First-principles data

Calculations on a non-defective Ga–O bond near the interface of amorphous SiO₂ on the β-Ga₂O₃(-201) surface (0.0 Å into the β-Ga2O3 from interface 1, total charge 0, reaction: Ga-O + HF → Ga-F + H-O) with HISS (remark: one path at one site in one model; a route with other bond changes is lower; may include a change elsewhere in the stack; not checked against measurements) yield an energy of the transition state with respect to the neutral site plus free HF of 1.55 eV.